{"formula": "LiMg6Zn3Be3ScS14", "sg": "Pm", "xc": "r2SCAN", "net magnetization [μB/atom]": 0.00}
{"formula": "CdI2-type nickel dioxide", "xc": "r2SCAN+U+rVV10", "net magnetization [μB/atom]": 0.00}
{"formula": "Mo17SiS36", "sg": "P-6m2", "xc": "HSE06+D3", "remark": "the magnetic order is undecided", "net magnetization [μB/atom]": 0.00}
{"formula": "monoclinic Ni16CrSi7O32", "sg": "Cm, monoclinic", "xc": "r2SCAN+U", "net magnetization [μB/atom]": 0.00}
{"formula": "hexagonal LaRu3Si2", "sg": "P6/mmm, hexagonal", "xc": "r2SCAN", "net magnetization [μB/atom]": 0.00}
{"formula": "hexagonal TaRe2C2", "sg": "P63/mmc, hexagonal", "xc": "r2SCAN", "net magnetization [μB/atom]": 0.00}
{"formula": "Chevrel-phase CuMo3S4", "sg": "P-1, triclinic", "xc": "r2SCAN", "net magnetization [μB/atom]": 0.00}
{"formula": "monoclinic Ba4Bi2RhIrO10", "sg": "C2, monoclinic", "xc": "r2SCAN", "net magnetization [μB/atom]": 0.00}
{"formula": "MoFe3Pt4", "sg": "P4/mmm", "xc": "r2SCAN", "net magnetization [μB/atom]": 1.04}
{"formula": "trigonal Ti3NbIn2N2", "sg": "P3m1, trigonal", "xc": "r2SCAN", "remark": "the magnetic order is undecided", "net magnetization [μB/atom]": 0.02}
{"formula": "orthorhombic TlAg3Mg8Ga4Se16", "sg": "Imm2, orthorhombic", "xc": "HSEsol", "net magnetization [μB/atom]": 0.00}
{"formula": "tetragonal CaAl2Te4", "sg": "I422, tetragonal", "xc": "r2SCAN+rVV10", "net magnetization [μB/atom]": 0.00}
{"formula": "hexagonal Ho2Zn6Si3", "sg": "P-62m, hexagonal", "xc": "r2SCAN", "remark": "4f moments left out", "net magnetization [μB/atom]": 0.00}
{"formula": "LiCuZnAl2Se2S3", "sg": "C2221", "xc": "r2SCAN", "net magnetization [μB/atom]": 0.00}
{"formula": "tetragonal V2W3Sn", "sg": "P4/nmm, tetragonal", "xc": "r2SCAN", "remark": "the magnetic order is undecided", "net magnetization [μB/atom]": 0.00}
{"formula": "orthorhombic Cu2InGaSe4", "sg": "Pmn21, orthorhombic", "xc": "r2SCAN", "net magnetization [μB/atom]": 0.00}
{"formula": "monoclinic Ag2CdSiTeS3", "sg": "Cm, monoclinic", "xc": "r2SCAN+rVV10", "net magnetization [μB/atom]": 0.00}
{"formula": "triclinic ReSb5O12(SO4)4", "sg": "P-1, triclinic", "xc": "r2SCAN", "net magnetization [μB/atom]": 0.00}
{"formula": "tetragonal MgRuAl2", "sg": "P4/mmm, tetragonal", "xc": "r2SCAN", "net magnetization [μB/atom]": 0.00}
{"formula": "tetragonal Zn3TeI4", "sg": "I-4m2, tetragonal", "xc": "r2SCAN+rVV10", "net magnetization [μB/atom]": 0.00}
{"formula": "tetragonal Ag2BeSiSe4", "sg": "I-4, tetragonal", "xc": "r2SCAN", "net magnetization [μB/atom]": 0.00}
{"formula": "tetragonal V3W2Bi2", "sg": "I4/mmm, tetragonal", "xc": "r2SCAN", "net magnetization [μB/atom]": 0.00}
{"formula": "monoclinic gallium telluride", "xc": "r2SCAN", "net magnetization [μB/atom]": 0.00}
{"formula": "cubic Ni5O8", "sg": "P4332, cubic", "xc": "r2SCAN+U", "net magnetization [μB/atom]": 0.31}